Calculated properties

With r2SCAN, we obtain for TlCuS (#129) a calculated VBM–CBM gap of 0.39 eV.